First-principles data

## beta-brass (CuZn), (110)-oriented surface, 6.3 Å thick film
LDA results
density of states within about 0.2 eV of the Fermi level: 0.322 states/eV per atom

## HfZrTi2O8 (hafnium zirconium titanium oxide) (Pmm2, #25), point defect In_{Ti} (site 1 of 2), 1 of 4 replaced
PBE results
lattice constant a: 3.946 Å
lattice constant b: 3.972 Å
lattice constant c: 10.41 Å
mean distance from the doped site to its 6 nearest neighbours: 2.173 Å
change in volume per atom: 4.112 %

## indium(II) selenide (P-1, #2)
r²SCAN+D3(BJ) results
volume: 26.8 Å³/atom

## Ta6C2N (P312), (11-20) surface, 5.4 Å film
PBE results
surface energy: 3.39 J/m2

## magnesium manganese(III) oxide (Fddd, #70), point defect Sn_{Mn}, 1 of 8 replaced
PBEsol results
net spin moment of the cell: 3.088 μB
largest spin moment on one atom: 4.232 μB

## Ga3PAs2 (Imm2)
HSE06@PBE results
theoretical band gap: 1.74 eV

## CdZn2S2Se (I-4m2), (100) surface, 9.9 Å film
PBEsol results
surface energy: 0.45 J/m2

## ZrSSe (P3m1, #156), sheet, 2-layer-thick film
LDA results
theoretical smallest direct gap: 1.084 eV

## CoPtGeSi (P2_1, #4), (100)-oriented surface, 9.6 Å thick film
r2SCAN results
work function: 4.72 eV

## Cu4Al intermetallic (R-3m, #166), (10-11)-oriented surface, 4.5 Å thick film
PBEsol results
mean distance to the nearest neighbour: 2.426 Å
distance between the film's outermost nuclei: 3.314 Å
shortest distance between two atoms: 2.421 Å

## VTaNbC3 (vanadium tantalum niobium carbide) (P3m1, #156), neutral vanadium on the Nb site, 24 atoms per supercell, pure elements as reference
PBE results
remark: doubtful: it includes the strain energy of another functional's geometry
formation energy: 0.18 eV

## TiNi2AuZn2 intermetallic (P4mm, #99), (110)-oriented surface, 8.4 Å thick film
r²SCAN+rVV10 results
density of states within about 0.2 eV of the Fermi level: 0.577 states/eV per atom
spin polarisation near the Fermi level: 13.00 %
largest spin moment on one atom: 0.337 μB